First-principles data

Q: What does DFT (PBE) give for rhombohedral ScGdTe2 (R-3m) (-1.6% uniaxial strain along [1-100])?
A: The average band velocity magnitude at E_F is 3.023 10⁵ m/s and the maximum local spin moment is 6.848 μB.

Task: estimate the PW91 result for Fe3Ge (Pm-3m).
Answer: magnetization M 1.6 Bohr magnetons per atom
Experiment gives Fe3Ge (Pm-3m) a saturation moment per atom of 1.65 μB (cubic L1_2 (ε1), 0 K).

Q: What does DFT-LDA give for orthorhombic AlB3N4 (Pmm2) (remark: doubtful: it includes the strain energy of another functional's geometry)?
A: The enthalpy of formation is -1.1 eV per atom.

Task: estimate the r2SCAN meta-GGA result for tetragonal MnAgNaF6 (P4_2nm).
Answer: magnetization M 0.3 Bohr magnetons per atom

Task: estimate the DFT (PBEsol) result for trigonal SnLi2N2 (P-3m1) (+1.5% uniaxial strain along [0001], other dimensions held) (remark: without LO-TO splitting).
Answer: highest optical phonon frequency at Γ 569 1/cm

Task: estimate the HSE06@PBE result for orthorhombic Sr2TeCl2 (Ibam).
Answer: theoretical direct gap E_g,dir 3.363 eV

Q: What does DFT-LDA give for WMo3Te8 (P-6m2)?
A: The theoretical direct gap E_g,dir is 0.946 eV.

Q: What does HSEsol give for trigonal CdZn2Mg3O6 (P31m)?
A: The theoretical E_g is 2.9 eV.

Q: What does DFT (PBEsol) give for ScTiCu2 (P4/mmm) (-3.6% biaxial strain in the (001) plane)?
A: The V/N is 15 Å³/atom.

Q: What does rev-vdW-DF2 give for monoclinic Nb2ScYO8 (P2)?
A: The hole conductivity effective mass (directional harmonic mean) is 2.296 m₀.

Task: estimate the MS2 result for an ultrathin sheet of MoWS4 (-2% uniaxial strain in its plane, at right angles to a shortest lattice vector).
Answer: theoretical E_g 1.8 eV

Q: What does PET-OMat-S (machine-learned potential) give for trigonal MoWN2 (P-3m1) (-0.5% uniaxial strain along [0001])?
A: The V/N is 10 Å³/atom.